Calculations on Y2HgSe4 (yttrium mercury selenide) (space group P2/c) with r²SCAN+rVV10 yield an atomic volume of 29.4 Å³ per atom. Calculations on AlWO4F (space group C2/c) with r²SCAN yield a magnetization M of 0.00 μB per atom. With VASP (PBEsol), we obtain for WS2 grown at 1000 °C (anion share 0.7) with Nb at a doping level of 10^20.7 cm⁻³ a log10 of the p-type carrier density in 1/cm³ of 20.70, a log10 of the solubility limit in cm⁻³ of 20.81 and a supersaturation of the dopant of -0.0877 eV. With HSE06, with the vacuum from r²SCAN+rVV10, we obtain for the (0001) surface plane of MgSnI4 (magnesium tin iodide) (space group P-3m1) a HSE06 ionization potential of 5.77 eV and a HSE06 electron affinity of 3.16 eV. Calculations on NpHg2Cd2 intermetallic (space group R-3m) with r²SCAN yield a site magnetic moment (max.) of 3.89 μ_B, a magnetization of 0.00 T, an unsigned degree of spin polarisation at E_F of 0.0 % and a FM stabilisation energy against the most favourable competing order of -468 meV per magnetic atom. Calculations on Fe2AsP (space group P21/m) with r²SCAN yield an atomic volume of 12.6 Å³ per atom. With r²SCAN+rVV10, we obtain for Chevrel-phase PbMo6Se8 a density of 7.40 g/cm3, an energy above the convex hull of competing phases of 8 meV per atom, a cohesive energy (E_coh) of 4.66 eV/atom and a density of states at the Fermi level of 0.45 per eV per atom. In experiments on Pb0.5Mo3Se4 (alloy, rhombohedral, R-3), the density is 7.42 g/cm³ (directly measured density). Calculations on scheelite CaWO4 with rev-vdW-DF2 yield a magnetization M of 0.00 μB per atom. Calculations on vacant triply coordinated oxygen site next to a single Al atom in HfO2 with Δμ(O) set to −1.5 eV with our DFT code (r²SCAN, Freysoldt) yield a lattice relaxation energy for the first electron of 1.06 eV, an effective Hubbard U of the defect of 0.484 eV and a binding energy (BE) of 1.21 eV. With r²SCAN, we obtain for Ba4Ac2Al9 (space group R-3m) a magnetization M of 0.00 μB per atom. With r²SCAN+rVV10, we obtain for ZnBe3Te4 (zinc beryllium telluride) (space group P3m1) an atomic volume of 23.8 Å³ per atom. With r²SCAN, we obtain for Ni9Si4B2 (space group I-42m) an E_form of -0.46 eV/atom. With r²SCAN, we obtain for Ba3Nd8CdPd4O20 (space group I4) an E_form of -2.72 eV/atom. With r²SCAN+rVV10, we obtain for the (0001) surface of BaMg2I6 (space group P-31m) a surface energy of 0.07 J m⁻². With our DFT code (PBEsol), we obtain for ZrO2: monoclinic ZrO2 with 2 Al and 1 O added, and 2 Zr removed, in charge state −1, structure b271d2 an E − E_initial of -0.45 eV. Calculations on Pb2AlSbO6 (space group Fm-3m) with r²SCAN+rVV10 yield a DOS effective mass of electrons m_de of 0.37 m_e, a lightest principal electron mass of 0.37 m_e, an electron effective mass in the heaviest direction of 0.37 m_e, a CB to CB+1 separation ΔE at the CBM k-point of 4.88 eV, a DOS effective mass m_d* for holes of 2.11 m_e and a lowest hole effective mass in any crystal direction of 0.70 m_e. With DD-r²SCANH, we obtain for AlPO4 (space group Cmcm) a computed E_gap of 9.61 eV. When AlPO4 (phase not stated) is measured, the optical gap is 8.1 eV. Calculations on UZrB24 (space group R-3m) with r²SCAN yield an E_form of -0.25 eV/atom. With r²SCAN, we obtain for YTaC2 (space group P4/nmm) an atomic volume of 15.3 Å³ per atom. Calculations on TlBi(PO4)2 (space group Pm) with r²SCAN+rVV10 yield an atomic volume of 12.5 Å³ per atom. With r²SCAN, we obtain for LaAl4C3N (space group Cm) a computed E_gap of 0.64 eV. Calculations on KTl2InCl4 (potassium thallium indium chloride) (space group Imm2) with r²SCAN+rVV10 yield an atomic volume of 27.3 Å³ per atom. Calculations on LiGe2N3 (space group C2/m) with r²SCAN yield a magnetization M of 0.00 μB per atom. Calculations on TbIn(PO4)2 (space group I-4m2) with r²SCAN yield a mean surface energy of the equilibrium morphology of 0.85 J m⁻², a surface area fraction of the dominant form on the equilibrium crystal shape of 69 %, an ECS flatness of 1, an elongation of the Wulff shape of 1.91, an ECS sphericity of 0.83 and a 5 nm particle formation energy of -2.664 eV/atom. Calculations on TmAgO2 (thulium silver oxide) (space group R-3m) with r²SCAN yield a mean surface energy of the equilibrium morphology of 0.93 J m⁻², a surface area fraction of the dominant form on the equilibrium crystal shape of 75 %, an ECS flatness of 1, an elongation of the Wulff shape of 1.34, an ECS sphericity of 0.86 and a 5 nm particle formation energy of -2.445 eV/atom. With r²SCAN, we obtain for Gd3Sc3Pd2Pt intermetallic (space group P-62m) an atomic volume of 23.2 Å³ per atom. With a fit to the RPA's screening (on r²SCAN's bands), we obtain for chalcopyrite CuAlS2 (space group I-42d) a reciprocal screening length of 1.29 Å⁻¹. Calculations on Er2ScNi2 intermetallic (space group P4/mbm) with r²SCAN (remark: 4f moments left out) yield a magnetization M of 0.00 μB per atom. Calculations on As in Al10Ga26N36 with HSE06 configuration-coordinate curves (equal parabolas), with PBE+U band edges corrected to HSE06 yield a classical barrier for hole capture of 0.118 eV. Calculations on the H interstitial in YZrPd2 intermetallic (space group Pmmn) with r²SCAN yield an interstitial hydrogen binding energy of 0.45 eV, a lattice volume expansion due to a single hydrogen interstitial of -0.7 Å3 and a ΔM_tot of the cell on adding one H atom of 0.00 μ_B. Calculations on Pt2HgIn intermetallic (space group P4/mmm) with GGA-PBE yield an E_form of -0.18 eV/atom. Calculations on a hole in MgO under strains of +2% and −1% with our DFT code (PBEsol+U) yield an energy lowering from the delocalized to the self-trapped state of 0.362 eV, an E_a (hopping) of 0.417 eV and an optical detrapping energy of 1.98 eV.